Simulation summary

reaction Mo((CH3)3CN)2(N(CH3)2)2* → Mo((CH3)3CN)2(CH3NCH2)(N(CH3)2)* + H* on Mo(110) precovered with 9.1 H per nm², 1.75 nm² cell by harmonic transition-state theory on optB88-vdW//rev-vdW-DF2 (remark: the same calculation in rev-vdW-DF2 missed its lab check on clean surfaces' barriers; may be too fast, as any rise to the separated fragments isn't counted) → log10 of the forward rate constant in s⁻¹ (200 °C) 9.3, log10 of the forward rate constant in s⁻¹ (300 °C) 10.0, log10 of the forward rate constant in s⁻¹ (400 °C) 10.4, log10 of the reaction probability per collision from the gas (300 °C, if the layer doesn't block it) 0.0
CH3CHNHCH3* → CH3CNHCH3* + H* on Ru(10-15) by harmonic transition-state theory on optB88-vdW//rev-vdW-DF2 (remark: the same calculation in rev-vdW-DF2 missed its lab check on barriers) → log10 of the forward rate constant in s⁻¹ (200 °C) 7.8, log10 of the forward rate constant in s⁻¹ (300 °C) 8.8, log10 of the forward rate constant in s⁻¹ (400 °C) 9.5, log10 of the backward rate constant in s⁻¹ (300 °C, per site at unit coverages) 6.9
elementary step cyclo[CCCHCHCH]* ⟶ CCHCHCHC* on the Si-terminated (111) facet of NiSi2 by harmonic transition-state theory on r²SCAN+rVV10//rev-vdW-DF2 (remark: the same calculation in rev-vdW-DF2 missed its lab check on barriers) → log10 of the forward rate constant in s⁻¹ (200 °C) -16.7, log10 of the forward rate constant in s⁻¹ (300 °C) -11.4, log10 of the forward rate constant in s⁻¹ (400 °C) -7.6
the reaction CH3NH* → CH3N* + H* on Co(0001) by harmonic transition-state theory on RPBE//rev-vdW-DF2 → log10 of the forward rate constant in s⁻¹ (200 °C) 8.3, log10 of the forward rate constant in s⁻¹ (300 °C) 9.1, log10 of the forward rate constant in s⁻¹ (400 °C) 9.8, log10 of the backward rate constant in s⁻¹ (300 °C, per site at unit coverages) 3.8